First-principles data

HfVF6 (Fm-3m) | PBEsol+U, of the electrons alone, at long wavelengths | optical birefringence: 0.000 | index of refraction: 1.529
hexagonal vanadium monosulfide (#194) | HSE06 hybrid DFT (remark: without scattering by spins) | lattice contribution to the a-axis thermal conductivity at 300 K (HSE06 + BTE): 24.02 W/m-K | κ$_L$ along b at 300 K (BTE, HSE06): 24.02 W/m-K | c-axis lattice thermal conductivity at 300 K from the Boltzmann transport equation with HSE06: 27.15 W/m-K | mean lattice contribution to the thermal conductivity at 300 K with all elements monoisotopic (Boltzmann equation, HSE06): 25.20 W/m-K | largest principal value of the lattice thermal conductivity tensor at 300 K (HSE06, phonon BTE): 27.15 W/m-K
orthorhombic Ge$_5$Si (#55) | r2SCANh | calculated bandgap: 1.0 eV
orthorhombic silver metasilicate (#36), (110) face | r2SCAN meta-GGA | specific surface energy: 0.6 J/m2
hexagonal ScNiIn (#189), (30$\bar{3}$2) face, spin-unpolarized | DFT-LDA | work function Φ: 4.2 eV
trigonal LuAl$_4$C$_3$N (#156), (01$\bar{1}$1) face | r2SCAN meta-GGA | specific surface energy: 1.8 J/m2
cubic Zr$_3$Al$_3$N (#227) | phonons alone in r2SCAN, at 300 K | electron MFP at 300 K (r²SCAN, incl. SOC correction if any): 3.9 nm | intrinsic (phonon-limited) resistivity ρ$_e$-ph at T = 300 K (r²SCAN plus SOC correction, if any): 74.17 μΩ cm
orthorhombic Mn$_2$Fe$_3$Co$_3$ (#47) | r2SCAN meta-GGA | mass density: 7.98 g/cc | energy relative to competing phases: 103 meV/atom | cohesive energy: 4.43 eV atom⁻¹ | total density of states (TDOS) at E$_F$: 0.51 per eV per atom